Computed values

A surface Mo atom (bonded to O and 10 Mo, and to S of the adsorbate; 1.1 Å below the adsorbate-free surface's top heavy atom) beside intact adsorbed PhSH on O(2×1)/Mo(110) with threefold-hollow adsorption at θ_O = 0.5 (coverage 0.89 per nm²) was studied in PBEsol ΔSCF on r²SCAN+rVV10 geometries (remark: its lab check passed, but had no case like this), where its E<sub>B</sub>(Mo 3d5/2) (E<sub>F</sub> = 0, calibrated to one experimental line) equals 228.04 eV and its ΔBE(Mo 3d5/2) vs. the substrate peak equals 0.15 eV.